DFT results

Q: What does DFT-r2SCAN give for Ca5Mg2In (space group Pbam)?
A: The mean Bader basin volume (Ca) is 19.4 Å³, the mean Bader basin volume (Mg) is 54.2 Å³ and the mean Bader basin volume (In) is 61.1 Å³.